Relaxed structures from a DFT study of an ordered monolayer of the alcohol C4H10O (R-OH → RO* + ½ H2, R = butyl) on bare Ni(111)

They can include metastable forms, forms that only their symmetry keeps from distorting, and reference structures, such as a clean host or a free molecule. Many lattices were held, and may come from another functional. Learned potentials proposed many of the starting structures, and made any amorphous part.

A slab (8 C, 18 H, 28 Ni and 2 O atoms, net moment 18 μB), relaxed in rev-vdW-DF2 with the first 14 atoms held:
56
Lattice="-8.576 -2.122 0 0 -4.244 0 0 0 30" pbc="T T F"
Ni -6.126 -4.951 1
Ni -3.675 -4.951 1
Ni -7.351 -2.829 1
Ni -4.901 -2.829 1
Ni -2.45 -2.829 1
Ni 0 -2.829 1
Ni -1.225 -0.707 1
Ni -7.351 -5.659 3.001
Ni -6.126 -3.537 3.001
Ni -3.675 -3.537 3.001
Ni -1.225 -3.537 3.001
Ni -4.901 -1.415 3.001
Ni -2.45 -1.415 3.001
Ni 0 -1.415 3.001
Ni -2.462 -4.253 5.031
Ni -4.899 -4.229 5.03
Ni -0.004 -4.239 5.004
Ni -6.12 -2.123 4.993
Ni -3.658 -2.128 5.034
Ni -1.218 -2.109 5.039
Ni -7.355 -4.269 5.051
Ni -6.153 -4.938 7.036
Ni -7.346 -2.84 6.961
Ni -4.905 -2.836 7.036
Ni -2.446 -2.823 7.037
Ni -1.21 -0.721 7.037
Ni -8.524 -4.929 7.105
Ni -3.666 -4.936 7.05
O -1.224 -3.566 8.41
O -4.983 -1.433 8.416
H -6.461 -2.137 9.661
C -5.546 -1.521 9.737
C -1.566 -3.653 9.8
H -2.499 -4.243 9.862
H -5.85 -4.746 10.052
H -1.788 -2.631 10.158
H -0.134 -0.975 10.177
H -4.23 -3.097 10.329
C -0.494 -4.294 10.669
C -4.587 -2.135 10.736
H -8.205 -5.736 10.757
H -3.703 -1.485 10.851
H -6.117 -3.051 11.934
H -1.931 -1.05 11.926
C -5.27 -2.359 12.085
C -1.074 -0.363 12.053
H -5.712 -5.652 12.438
H -1.493 -3.682 12.488
H -8.184 -4.002 12.619
H -3.9 -3.878 12.837
C -0.087 -0.98 13.042
C -4.342 -2.922 13.159
H -7.866 -2.392 13.31
H -3.512 -2.229 13.377
H -0.595 -1.278 13.973
H -4.881 -3.102 14.103

A slab (8 C, 18 H, 28 Ni and 2 O atoms, net moment 18.1 μB), relaxed in rev-vdW-DF2 with the first 14 atoms held:
56
Lattice="-8.576 -2.122 0 0 -4.244 0 0 0 30" pbc="T T F"
Ni -6.126 -4.951 1
Ni -3.675 -4.951 1
Ni -7.351 -2.829 1
Ni -4.901 -2.829 1
Ni -2.45 -2.829 1
Ni 0 -2.829 1
Ni -1.225 -0.707 1
Ni -7.351 -5.659 3.001
Ni -6.126 -3.537 3.001
Ni -3.675 -3.537 3.001
Ni -1.225 -3.537 3.001
Ni -4.901 -1.415 3.001
Ni -2.45 -1.415 3.001
Ni 0 -1.415 3.001
Ni -7.365 -4.232 5.03
Ni -4.899 -4.24 4.992
Ni -2.447 -4.242 5.012
Ni -8.572 -2.126 4.995
Ni -6.12 -2.14 5.045
Ni -3.676 -2.108 5.039
Ni -1.235 -2.134 5.057
Ni -6.125 -4.938 6.947
Ni -3.678 -4.963 7.026
Ni -0.011 -2.856 7.044
Ni -1.215 -0.736 7.001
Ni -7.34 -2.83 7.109
Ni -4.936 -2.814 7.066
Ni -2.423 -2.807 7.077
O -3.692 -3.567 8.393
O -8.281 -6.163 8.561
H -6.907 -4.84 9.402
C -7.766 -5.475 9.712
C -3.894 -3.715 9.807
H -4.799 -4.338 9.946
H -2.423 -1.033 9.967
H -8.557 -4.783 10.063
H -4.103 -2.711 10.226
H -1.836 -3.676 10.448
C -2.707 -4.353 10.509
H -6.491 -2.78 10.482
C -7.343 -2.169 10.829
H -8.168 -2.866 11.053
H -6.198 -4.871 11.816
C -3.051 -4.667 11.969
H -3.906 -1.124 11.994
C -6.962 -5.622 12.083
H -1.497 -1.925 12.268
H -7.839 -5.041 12.422
H -3.4 -3.746 12.472
C -1.887 -1.018 12.76
H -1.056 -0.3 12.845
H -5.554 -2.812 12.943
C -6.446 -2.234 13.239
H -7.207 -2.954 13.579
H -2.195 -1.294 13.781
H -6.167 -1.608 14.102

A slab (8 C, 18 H, 28 Ni and 2 O atoms, net moment 18.2 μB), relaxed in rev-vdW-DF2 with the first 14 atoms held:
56
Lattice="-8.576 -2.122 0 0 -4.244 0 0 0 30" pbc="T T F"
Ni -6.126 -4.951 1
Ni -3.675 -4.951 1
Ni -7.351 -2.829 1
Ni -4.901 -2.829 1
Ni -2.45 -2.829 1
Ni 0 -2.829 1
Ni -1.225 -0.707 1
Ni -7.351 -5.659 3.001
Ni -6.126 -3.537 3.001
Ni -3.675 -3.537 3.001
Ni -1.225 -3.537 3.001
Ni -4.901 -1.415 3.001
Ni -2.45 -1.415 3.001
Ni 0 -1.415 3.001
Ni -8.572 -6.359 5.03
Ni -4.901 -4.252 5.02
Ni -7.359 -4.24 5
Ni -2.457 -4.239 5
Ni -6.14 -2.124 5.02
Ni -3.668 -2.105 5.042
Ni -1.235 -2.141 5.039
Ni -1.226 -0.716 6.941
Ni -6.115 -4.972 7.008
Ni -4.921 -2.8 6.964
Ni -8.571 -4.961 7.076
Ni -3.677 -4.945 7.096
Ni -7.338 -2.845 7.075
Ni -2.444 -2.842 7.105
O -7.679 -4.062 8.549
O -3.047 -3.923 8.617
H -4.73 -2.784 9.19
H -0.671 -0.891 9.456
C -3.943 -3.446 9.635
C -8.398 -3.673 9.737
H -4.468 -4.32 10.066
H -0.248 -2.467 10.184
H -2.724 -1.79 10.25
H -7.068 -2.065 10.259
C -7.492 -2.971 10.734
C -3.171 -2.693 10.705
H -6.641 -3.636 10.975
H -2.333 -3.334 11.034
H -4.852 -1.65 11.578
H -0.517 -4.058 11.748
C -4.037 -2.32 11.907
C -8.258 -2.612 12.011
H -4.533 -3.228 12.296
H -0.153 -1.402 12.421
H -6.914 -5.286 12.72
H -2.745 -0.74 12.68
C -3.246 -1.656 13.032
C -7.402 -1.957 13.094
H -6.609 -2.638 13.442
H -2.464 -2.333 13.417
H -3.896 -1.381 13.878
H -8.011 -5.923 13.969

A slab (4 C, 9 H, 16 Ni and 1 O atoms, net moment 10.5 μB), relaxed in rev-vdW-DF2 with the first 8 atoms held:
30
Lattice="-2.4503 4.244 0 -4.9006 0 0 0 0 30" pbc="T T F"
Ni -4.901 1.415 1
Ni -2.45 1.415 1
Ni -6.126 3.537 1
Ni -3.675 3.537 1
Ni -3.675 0.707 3.001
Ni -1.225 0.707 3.001
Ni -4.901 2.829 3.001
Ni -2.45 2.829 3.001
Ni -3.67 2.125 5.003
Ni -1.231 2.123 4.999
Ni -2.451 4.238 4.998
Ni -2.449 0.002 5.091
Ni -4.902 1.411 6.938
Ni -2.454 1.374 7.087
Ni -6.101 3.543 7.058
Ni -3.704 3.552 7.079
O -2.443 2.837 8.385
H -5.343 1.942 9.783
C -2.306 2.994 9.803
H -6.822 4.014 9.985
H -1.824 0.954 10.292
H -3.313 2.92 10.257
C -1.368 1.958 10.394
C -5.945 2.269 11.857
H -5.454 3.259 11.91
H -4.101 1.115 11.984
H -1.985 2.368 12.429
H -0.645 0.234 12.527
C -5.058 1.223 12.522
H -4.829 1.491 13.565

A slab (4 C, 9 H, 16 Ni and 1 O atoms, net moment 10.4 μB), relaxed in rev-vdW-DF2 with the first 8 atoms held:
30
Lattice="-4.9006 0 0 0 -4.244 0 0 0 30" pbc="T T F"
Ni -2.45 -2.829 1
Ni 0 -2.829 1
Ni -3.675 -0.707 1
Ni -1.225 -0.707 1
Ni -3.675 -3.537 3.001
Ni -1.225 -3.537 3.001
Ni -2.45 -1.415 3.001
Ni 0 -1.415 3.001
Ni -2.448 -4.242 4.997
Ni 0 -4.24 4.998
Ni -1.224 -2.11 5.043
Ni -3.677 -2.148 5.064
Ni -3.669 -0.714 6.967
Ni -1.217 -0.71 7.028
Ni -4.854 -2.803 7.095
Ni -2.479 -2.81 7.083
O -1.222 -3.538 8.395
C -1.327 -3.644 9.824
H -4.532 -0.708 9.916
H -2.12 -0.137 10.043
H -1.655 -2.66 10.216
H -4.17 -3.262 10.327
C -0.015 -4.067 10.463
C -0.193 -0.156 11.948
H -0.937 -0.967 12.045
H -3.335 -1.432 12.115
H -0.621 -3.528 12.477
H -3.065 -3.997 12.642
C -3.797 -0.576 12.635
H -3.975 -0.874 13.68

A slab (4 C, 9 H, 16 Ni and 1 O atoms, net moment 10.6 μB), relaxed in rev-vdW-DF2 with the first 8 atoms held:
30
Lattice="-2.4503 4.244 0 -4.9006 0 0 0 0 30" pbc="T T F"
Ni -4.901 1.415 1
Ni -2.45 1.415 1
Ni -6.126 3.537 1
Ni -3.675 3.537 1
Ni -3.675 0.707 3.001
Ni -1.225 0.707 3.001
Ni -4.901 2.829 3.001
Ni -2.45 2.829 3.001
Ni -2.446 0 5.016
Ni -1.232 2.118 5.003
Ni -2.454 4.24 5.002
Ni -3.657 2.133 5.064
Ni -4.897 1.417 6.958
Ni -6.164 3.512 6.967
Ni -2.478 1.401 7.116
Ni -3.684 3.521 7.118
O -1.915 0.305 8.605
H -5.44 1.695 9.374
C -1.163 0.835 9.71
H -6.82 3.758 9.66
H -1.901 1.227 10.435
C -2.735 4.026 10.361
H -3.336 3.111 10.521
H -4.057 1.222 11.509
C -4.604 0.278 11.687
H -5.292 3.245 11.683
H -0.53 0.53 12.376
C -6.124 3.514 12.352
H -1.761 2.585 12.605
H -5.693 3.912 13.285

A slab (4 C, 9 H, 20 Ni and 1 O atoms, net moment 12.8 μB), relaxed in rev-vdW-DF2 with the first 10 atoms held:
34
Lattice="-6.1257 2.122 0 0 -4.244 0 0 0 30" pbc="T T F"
Ni -2.45 -2.829 1
Ni 0 -2.829 1
Ni -3.675 -0.707 1
Ni -1.225 -0.707 1
Ni -4.901 1.415 1
Ni -1.225 -3.537 3.001
Ni -4.901 -1.415 3.001
Ni -2.45 -1.415 3.001
Ni 0 -1.415 3.001
Ni -3.675 0.707 3.001
Ni -3.681 -2.114 5.046
Ni -1.246 -2.136 5.028
Ni -4.905 0.003 5.01
Ni -2.453 0 5.006
Ni -6.111 2.107 5.036
Ni -0.03 -2.84 6.995
Ni -3.684 -0.714 7.026
Ni -1.214 -0.723 6.992
Ni -2.417 -2.811 7.068
Ni -4.958 1.44 7.104
O -3.651 0.687 8.382
H -2.447 -0.114 9.838
C -3.377 0.483 9.785
H -4.825 -1.085 9.861
H -0.054 -1.107 9.901
H -3.181 -2.772 10.235
C -4.514 -0.233 10.494
C -5.72 0.64 10.836
H -1.003 -3.117 11.149
H -4.1 -0.66 11.43
H -5.372 1.523 11.397
C -0.634 -2.224 11.674
H -1.5 -1.582 11.904
H -0.203 -2.556 12.634

A slab (4 C, 9 H, 20 Ni and 1 O atoms, net moment 12.9 μB), relaxed in rev-vdW-DF2 with the first 10 atoms held:
34
Lattice="-6.1257 2.122 0 0 -4.244 0 0 0 30" pbc="T T F"
Ni -2.45 -2.829 1
Ni 0 -2.829 1
Ni -3.675 -0.707 1
Ni -1.225 -0.707 1
Ni -4.901 1.415 1
Ni -1.225 -3.537 3.001
Ni -4.901 -1.415 3.001
Ni -2.45 -1.415 3.001
Ni 0 -1.415 3.001
Ni -3.675 0.707 3.001
Ni -1.249 -2.133 5.034
Ni -4.9 -0.003 5.014
Ni -2.461 0.006 5.019
Ni -0.006 -0.006 4.993
Ni -3.669 -2.105 5.052
Ni -0.007 -2.838 6.988
Ni -1.203 -0.742 6.985
Ni -4.939 1.446 6.975
Ni -2.425 -2.855 7.132
Ni -3.678 -0.69 7.099
O -3.131 0.349 8.646
H -4.729 -2.528 8.882
H -5.462 -0.624 9.512
C -4.082 1.012 9.49
H -0.548 -0.673 10.145
H -3.52 -2.57 10.175
C -5.015 0.081 10.241
C -0.01 -1.251 10.922
H -1.471 -2.863 10.991
H -4.445 -0.516 10.978
H -5.697 1.61 11.614
C -1.01 -2.127 11.671
H -1.816 -1.516 12.11
H -0.528 -2.684 12.491

A slab (4 C, 9 H, 20 Ni and 1 O atoms, net moment 12.8 μB), relaxed in rev-vdW-DF2 with the first 10 atoms held:
34
Lattice="-6.1257 2.122 0 0 -4.244 0 0 0 30" pbc="T T F"
Ni -2.45 -2.829 1
Ni 0 -2.829 1
Ni -3.675 -0.707 1
Ni -1.225 -0.707 1
Ni -4.901 1.415 1
Ni -1.225 -3.537 3.001
Ni -4.901 -1.415 3.001
Ni -2.45 -1.415 3.001
Ni 0 -1.415 3.001
Ni -3.675 0.707 3.001
Ni -3.674 -2.124 5.006
Ni -1.227 -2.12 5.016
Ni -4.886 -0.016 5.022
Ni -2.448 0.014 5.046
Ni -0.018 -0.015 5.03
Ni -6.103 -0.719 6.991
Ni -4.92 1.397 6.986
Ni -2.455 -2.84 7.06
Ni -3.71 -0.697 7.05
Ni -1.184 -0.681 7.088
O -2.467 -1.398 8.405
H -6.027 0.476 9.589
C -2.767 -1.116 9.789
H -2.856 -0.018 9.874
H -3.758 -1.553 10.008
H -0.276 -0.086 10.31
C -0.288 -1.173 10.513
H -1.752 -2.743 10.789
C -1.723 -1.639 10.764
H -4.461 0.953 11.506
C -5.496 0.624 11.692
H -2.051 -1.302 11.768
H -5.471 -0.46 11.891
H -5.844 1.12 12.614
